Simulation summary

TlGeTe2 in I4/mcm, (321) surface; r²SCAN+rVV10 (remark: perhaps lowered by a distortion); surface energy γ: 0.3 J/m2
orthorhombic BONH2 (100) surface in P212121, no. 19; r²SCAN+rVV10; surface energy γ: 0.2 J/m2
tetragonal BeAg2GeTe4 (112) surface in I-4, no. 82; r²SCAN+rVV10 (remark: may be polar); surface energy γ: 0.5 J/m2
triclinic Al10NiMgTl2F36 (011) surface in P-1, no. 2; r²SCAN; surface energy γ: 0.9 J/m2
Sc4Hf2Tc3Al3 in P-3m1, (11-20) surface; r²SCAN; surface energy γ: 1.9 J/m2
tetragonal PtNi2Mn (110) surface in P4/mmm, no. 123; r²SCAN; surface energy γ: 2.2 J/m2
LuO(NO3) in I-4, (310) surface; r²SCAN (remark: perhaps lowered by a distortion); surface energy γ: 0.3 J/m2
hexagonal Ni4SiO7 (11-20) surface in P63, no. 173; r²SCAN+U; surface energy γ: 1.2 J/m2
orthorhombic Pt5Si3 (101) surface in Pbam, no. 55; r²SCAN (remark: perhaps lowered by a distortion); surface energy γ: 1.2 J/m2
θ-Ni2Si in P63/mmc, (0001) surface, no spin; r²SCAN; surface energy γ: 1.9 J/m2
orthorhombic Bi2Ba3O (120) surface in Pbam, no. 55; r²SCAN+rVV10; surface energy γ: 0.6 J/m2
Ag3Cu8AuO6 in C2/m, (20-1) surface; r²SCAN+U; surface energy γ: 0.5 J/m2
tetragonal AlCuGeSiAs4 (102) surface in I-4, no. 82; r²SCAN (remark: may be polar); surface energy γ: 0.8 J/m2
tetragonal NbTi4C3N2 (001) surface in I4/mmm, no. 139; r²SCAN; surface energy γ: 1.4 J/m2
CrMnCo4GaSn in P4/mmm, (001) surface; r²SCAN; surface energy γ: 2.1 J/m2
tetragonal TaSc4N5 (310) surface in I4/m, no. 87; r²SCAN; surface energy γ: 1.5 J/m2
tetragonal CuNaB3Se (001) surface in I4/mmm, no. 139; r²SCAN; surface energy γ: 0.4 J/m2
Ca2Pt3In in R-3m, (20-25) surface; GGA-PBEsol; surface energy γ: 1.2 J/m2
hexagonal Ti2ScB6 (30-32) surface in P6/mmm, no. 191; r²SCAN; surface energy γ: 3.2 J/m2
trigonal Ba3Ti3O12B2 (10-10) surface in P31m, no. 157; r²SCAN; surface energy γ: 1.0 J/m2
Mg4Pt2H in I-42m, (321) surface; GGA-PBEsol; surface energy γ: 1.2 J/m2
triclinic (C2H6)(CH4)(HCl)2(PBrF2) in P1, no. 1, (21-1) surface; r²SCAN+rVV10; surface energy γ: 0.1 J/m2
Ti5O9(SO4) in P-1, (100) surface; r²SCAN; surface energy γ: 0.0 J/m2
trigonal LaBa2As2Cl (0001) surface in P-3m1, no. 164; GGA-PBEsol (remark: may be polar); surface energy γ: 0.5 J/m2
cubic SiPF7 (110) surface in P213, no. 198; r²SCAN+rVV10; surface energy γ: 0.1 J/m2
Hf2TiNb3O9N3 in P21, (301) surface; r²SCAN; surface energy γ: 1.3 J/m2
tetragonal SnIn3Y4N4 (001) surface in P4/nmm, no. 129; r²SCAN; surface energy γ: 0.2 J/m2
monoclinic PtSiP4 (010) surface in P21/c, no. 14; r²SCAN; surface energy γ: 1.0 J/m2
tetragonal AuAgK4 (112) surface in I422, no. 97; GGA-PBEsol; surface energy γ: 0.1 J/m2
cubic Be2W (331) surface in Fd-3m, no. 227; r²SCAN; surface energy γ: 3.7 J/m2
NaLi2Ga9Sn3P12 in P3m1, (0001) surface; r²SCAN+rVV10 (remark: may be polar); surface energy γ: 0.9 J/m2
Tl3LaS3 in P21/m, (100) surface; r²SCAN+rVV10; surface energy γ: 0.2 J/m2